transition state of the gas-phase ligand metathesis of RhCl3 with SiH(CH3)3 yielding RhHCl2 and SiCl(CH3)3, S = 0 pathway / ωB97X-D3(BJ) / distance between the Rh and Cl atoms of the bond being broken 2.31 Å / Mayer bond index of the breaking Rh···Cl bond 0.76 / distance between the Si and H atoms of the bond being broken 2.07 Å / Mayer bond index of the breaking Si···H bond 0.15 / interatomic distance R(Rh-H) of the incipient bond 1.49 Å / Mayer's bond order for the nascent rhodium-hydrogen bond 0.76